DFT results

BEEF-vdW gives Cs2Au2Zn2Te3Se (space group Cm, monoclinic) a formation energy per atom of -0.67 eV/atom.